Simulation summary

B20 ruthenium monosilicide, Zn at an interstitial site by r2SCAN => nearest-neighbour Zn–Si distance, charge state +2 2.13 Å
zinc-blende GeSi (F-43m), Zn on Ge's site by r2SCAN => nearest-neighbour Zn–Si distance, charge state -1 2.31 Å, displacement of Zn from the lattice site in charge state -1 0.01 Å
ordered Ge₀.₂₅Si₀.₇₅ (P4̄m2, tetragonal), substitutional Zn impurity at the Ge site, an ordered alloy by DD-RSH-CAM => nearest-neighbour Zn–Si distance, charge state 0 2.36 Å, displacement of Zn from the lattice site in charge state 0 0.10 Å, nearest-neighbour Zn–Si distance, charge state -1 2.36 Å, displacement of Zn from the lattice site in charge state -1 0.04 Å, nearest-neighbour Zn–Si distance, charge state -2 2.36 Å, displacement of Zn from the lattice site in charge state -2 0.01 Å